DFT results

According to HSE06, on the structure from r2SCAN, inverse trirutile Cr2WO6 has an ε∞ of 5.65.

At the PBEsol level, tetragonal CaCr4C4 (I4/m, #87) shows a mass density of 5.22 g/cm^3, a decomposition energy (negative if stable) of 51 meV atom⁻¹ and a total DOS at the Fermi energy of 0.71 per eV per atom.

At the r2SCAN+rVV10 level, monoclinic KScH2As2O8 (C2/c, #15) shows a ΔEf of -1.95 eV atom⁻¹.

According to r2SCAN, a (0001)-oriented surface of Ti2SnC MAX phase has a surface energy per unit area of 1.81 J m⁻².

According to AMSET without the carriers' screening of phonons (r2SCAN's bands fitted to HSE06's, with spin-orbit coupling), Zn2Si2SbAs3 (C2) has a hole mobility at p = 10¹⁹ cm⁻³ and 600 K (AMSET) of 98 cm²/(V s).

According to Meep, on r2SCAN, hexagonal DyPt4In4 (P63/mmc, #194) has a photomask dense-line image contrast of 95.1 % and a mask ΔBF between two pitches of 7.3 nm.

According to anisotropic Eliashberg theory in r2SCAN, orthorhombic Th2Pt3Al5 (Cmc21, #36) has a superconducting transition temperature from anisotropic Eliashberg theory with the r2SCAN functional of 0.0 K.

At the r2SCAN level, cubic PuPb3 (Pm-3m, #221) shows a ΔEf of -0.35 eV atom⁻¹.

According to HSE06 with independent particles, at long wavelengths, Rb2KCrCl6 (Fm-3m) has a Δn(ω→0) (IPA on HSE06 bands) of 0.000 and a zero-frequency refractive index n(0) from HSE06 bands in the IPA of 1.65.

According to r2SCAN, Sc4Se3S (R-3m) has a direction-averaged CLTE at 300 K (full QHA with r2SCAN) of 13.9 10⁻⁶/K, a percentage of the positive CTE contribution offset by negative-Grüneisen modes at 300 K (r2SCAN) of 0.00 % and a mean linear CTE mismatch with 21 × 10⁻⁶/K at 300 K (r2SCAN) of 8.0 10⁻⁶/K.

According to Boltzmann equation in r2SCAN+U, SrZnCr(PO4)2 (P-1) has a coherence fraction κC/κL at 300 K (r2SCAN+U, BTE) of 21.03 % and a mean phonon Γ/ω at 300 K (r2SCAN+U BTE) of 3.03 %.

According to r2SCAN+rVV10, rhombohedral Tl2BaO2 (R-3m, #166) has a mass density of 8.63 g/cm^3, a decomposition energy (negative if stable) of 28 meV atom⁻¹ and a crystal binding energy relative to isolated atoms of 4.08 eV atom⁻¹.